Computed values

Task: estimate the PBE result for SnGeSb4Te8 in C2/m (-2.4% biaxial strain in the (100) plane).
Answer: maximum first-shell Te–neighbour separation r_max 3.353 Å and out-of-plane strain ε⊥ for the (100) orientation 2.551 %

Q: What does rev-vdW-DF2 give for MoTeO6 in Pmn2_1 (+1% biaxial strain in the (010) plane)?
A: The maximum first-shell Te–neighbour separation r_max is 2.013 Å and the out-of-plane strain ε⊥ for the (010) orientation is -1.146 %.

Task: estimate the PBEsol result for Ge2Sb2Te5 in Cm (+2.4% uniaxial strain along [001]).
Answer: maximum first-shell Te–neighbour separation r_max 3.258 Å and mean strain normal to the load axis -0.372 %

Task: estimate the r2SCAN result for PbMg2SeTe2 in Imm2 (-1% uniaxial strain along [010]).
Answer: maximum first-shell Te–neighbour separation r_max 3.121 Å and mean strain normal to the load axis 0.385 %

Task: estimate the PBEsol result for MgPdTe4 in P2_1/c (+0.5% biaxial strain in the (010) plane).
Answer: maximum first-shell Te–neighbour separation r_max 2.994 Å and out-of-plane strain ε⊥ for the (010) orientation -0.495 %

Q: What does PBE give for K2PbSiTe4 in C2/m (-1.5% biaxial strain in the (001) plane)?
A: The maximum first-shell Te–neighbour separation r_max is 2.816 Å and the out-of-plane strain ε⊥ for the (001) orientation is 0.985 %.

Task: estimate the PBEsol result for Ge2Bi2Te5 in Cm (-2% uniaxial strain along [010]).
Answer: maximum first-shell Te–neighbour separation r_max 3.294 Å and mean strain normal to the load axis 0.176 %

Q: What does PBE+D3(BJ) give for Bi4Se3Te3 in Pm (+1% biaxial strain in the (001) plane)?
A: The maximum first-shell Te–neighbour separation r_max is 3.325 Å and the out-of-plane strain ε⊥ for the (001) orientation is -1.140 %.

Task: estimate the PBE result for Cd2Zn2Se3Te in Pmm2.
Answer: maximum first-shell Te–neighbour separation r_max 2.815 Å

Q: What does rev-vdW-DF2 give for Mo4STe7 in Cm (-2% biaxial strain in the (001) plane)?
A: The maximum first-shell Te–neighbour separation r_max is 2.752 Å and the out-of-plane strain ε⊥ for the (001) orientation is 0.745 %.

Q: What does PBE give for In2Te3 in Imm2 (+1% uniaxial strain along [001])?
A: The maximum first-shell Te–neighbour separation r_max is 2.895 Å and the mean strain normal to the load axis is -0.221 %.

Task: estimate the r2SCAN result for CdZn3Se2Te2 in Pm (+2.4% biaxial strain in the (001) plane).
Answer: maximum first-shell Te–neighbour separation r_max 2.813 Å and out-of-plane strain ε⊥ for the (001) orientation -1.624 %